Computed values

interstitial O at the Σ11 (113)[1-10] symmetric tilt grain boundary in fluorite CoSi2, one solute atom per 0.94 nm² / r²SCAN (remark: not checked against measurements; it's nearly two separate defects in one place; on the faces it's nearly two separate defects; the host has moments that may be an artifact; the fracture surfaces are metastable) / free-surface minus interface segregation energy per solute atom (Rice-Wang, negative = embrittling), with the solute at its as-cleaved surface site: -1.25 eV / change in work of separation per unit area (solute left in its as-cleaved position): -0.21 J m-2 / interstitial-solute surface segregation energy, bulk CoSi2 reference, as-cleaved solute position (negative for favorable segregation): -2.48 eV
Mg_Ni substitutional defect at the (011) twin boundary in MnP-type NiSi, Γ = 1/0.66 atoms/nm² / RPBE (remark: not checked against measurements) / change in Griffith work of interfacial separation per solute atom (Rice-Wang, negative if embrittling), solute at the energetically preferred site on either fracture surface: -1.31 eV